First-principles data

r2SCAN+rVV10//rev-vdW-DF2 run on chlorine abstraction by the Si-terminated CoSi2(111) surface (SiCl3N(C(CH3)(NCH(CH3)2))(CH(CH3)2)* → SiCl2N(C(CH3)(NCH(CH3)2))(CH(CH3)2)* + Cl*) (remark: not checked against measurements; a lower, chelated state may have been missed) finished: reaction energy (each species adsorbed separately) = -1.88 eV
r2SCAN-D4//ωB97X-D3(BJ) run on gas-phase reaction e + GaHI2 → GaI2 + H⁺ + 2e (remark: not checked against measurements) finished: thermochemical threshold energy at 0 K = 16.53 eV
r2SCAN+rVV10 run on wurtzite GaN containing 8.33 at.% gadolinium relative to total cations, (0001) film, in-plane biaxial strain +2%, a single quasi-random Ga44Gd4N48 configuration, best (lowest) unconstrained path found for reversing P in 48 f.u. (remark: not checked against measurements) finished: switching barrier = 91.0 meV per formula unit
r2SCAN+rVV10 run on (-111) surface of β-ZrF4, reaction Zr* + 4 F* + 3 SiCl4(g) → Zr vacancy + ZrFCl3(g) + 3 SiFCl3(g) at a top Zr atom (originally bonded to 6 F), cell area 1.80 nm² (remark: this method missed its lab check on which materials etch) finished: overall reaction energy per atom removed = 1.71 eV
r2SCAN+rVV10 run on beta-Si3N4 (0001) surface bearing 6.0 NH2 and 6.0 NH per nm², etch step ClF3(g) → ClF2 (near the surface, with no covalent bond to it) + F (held as an anion, near the surface but with no covalent bond to it), with none of the surface's bonds parted (the first reaction of ClF3 near the Si-N back bond (to *NH) of (*N)2(*NH)SiF), cell area 1.50 nm² (remark: this method missed its lab check on barriers; a spin crossing wasn't calculated; another bond may react more easily; no saddle was found; the barrier from the intact adsorbed state is unknown) finished: activation barrier (from the start of the path) = 0.00 eV
r2SCAN with HSE06 band edges + a hydrogenic model with r2SCAN's band mass run on C40 MoSi2, F-for-Si substitution (F(Si)) (remark: an unsure finite-size correction; a charge may not be stable; a less sure level; this method missed its lab check) finished: transition level above valence band (-2/-3) = 0.02 eV, transition level below conduction band (-2/-3) = 0.52 eV
HSE06-D3(BJ)//r2SCAN+rVV10 run on α-AlF3(01-12) at its fivefold site, reaction Al* + 3 F* + 2 CO(g) → Al vacancy + AlF3(CO)2(g) at a top Al atom (originally bonded to 5 F), 1.92 nm² cell (remark: not checked against measurements) finished: overall reaction energy per atom removed = 4.16 eV
DD-PBE0 on HSE06 geometries run on 4H-SiC (P63mc), interstitial Co, 4H polytype, charge 0, spin 1/2, about Cs symmetry, nucleus: Si with 4 C at 1.86 to 1.98 Å and 1 Co at 2.24 Å, 2.24 Å from the atom with the most spin (remark: this charge is never the stable one) finished: net spin on the atom (in its Voronoi cell) = -0.004 electrons
r2SCAN+rVV10//rev-vdW-DF2 run on the reaction CCCCC* → CCC* + C2* on Al/Ir-terminated IrAl(110) (remark: not checked against measurements) finished: reaction energy (each species adsorbed separately) = -0.25 eV
ωB97M-V without VV10//ωB97X-D3(BJ) run on gaseous PF2Br, name: bromodifluorophosphine finished: dipole moment = 0.96 D, mean static electronic polarizability = 7.24 Å³
ωB97M-V//ωB97X-D3(BJ) run on dissociative electron attachment to gas-phase PH2 yielding PH⁻ + H (remark: not checked against measurements) finished: thermochemical threshold energy at 0 K = 2.28 eV
r2SCAN+rVV10 run on clean Mo(110), reaction HfCp(NMe2)3 → Hf(C5H5)(NMe2)2* + NMe2* (HfCp(NMe2)3 = (cyclopentadienyl)tris(dimethylamido)hafnium), supercell area of 1.12 nm² (remark: not checked against measurements) finished: reaction energy (from the separated reactants to the adsorbed products, with the surface annealed) = -3.79 eV